1. Li2TaNbO6 in Fm-3m, at 7.5 GPa: MACE-MPA-0 (machine-learned potential) volume 12.1 Å³/atom
2. Li4CS6O in P31m, No. 157: MACE-MPA-0 (machine-learned potential) lowest optical phonon at the zone centre (negative if imaginary) 76.98 cm⁻¹